DFT results

Calculations on the reaction Si3H8(g) + H* → SiH3* + Si2H6(g) (exchange with a surface group; the molecule's Si atom gives one of its own H atoms to the leaving group, and takes the surface's) at a surface Si atom on H-covered Si(111) (1.15 nm² cell) with transition-state theory on r2SCAN+rVV10 (remark: not checked against measurements; a higher saddle may lie on the way) yield a log10(rate/s⁻¹) per free site from the gas at 1 Torr, 400 °C of -10.3, a log10(rate/s⁻¹) per free site from the gas at 1 Torr, 600 °C of -7.5, a log10(rate/s⁻¹) per free site from the gas at 1 Torr, 800 °C of -5.7, a log10(rate/s⁻¹) per free site from the gas at 1 Torr, 1000 °C of -4.5, a log10 k (s⁻¹) for barrier crossing from the adsorbed state, 400 °C of -0.9 and a log10 k (s⁻¹) for barrier crossing from the adsorbed state, 600 °C of 2.1.
Calculations on the etch step (*O)2SiF2 + CHF3(g) → (*O)SiF3 + *OCHF2 (CHF3 breaking the Si-O back bond) on amorphous SiO2 with a surface F coverage of 4.1 nm⁻² (at the Si atom initially bonded to two F (1.56, 1.58 Å) and two O (1.60, 1.61 Å), 1.61 Å bond cleaved, 1.45 nm² surface cell) with transition-state theory on HSE06-D3(BJ)//r2SCAN+rVV10 with a ωB97M-V cluster correction (remark: r2SCAN+rVV10 missed its lab check on barriers; one patch of a glass that a learned potential made; one site of one small amorphous model; the surface is metastable, as it has a lower form) yield a log10(r/s⁻¹) for barrier crossing per vacant site from the gas at 1 Torr and 25 °C of -39.2, a log10(r/s⁻¹) for barrier crossing per vacant site from the gas at 1 Torr and 250 °C of -21.7, a log10(r/s⁻¹) for barrier crossing per vacant site from the gas at 1 Torr and 600 °C of -12.2, a log₁₀ of the surface reaction rate constant k (s⁻¹) from the adsorbed state at 25 °C of -32.8, a log₁₀ of the surface reaction rate constant k (s⁻¹) from the adsorbed state at 250 °C of -13.8 and a log₁₀ of the surface reaction rate constant k (s⁻¹) from the adsorbed state at 600 °C of -3.6.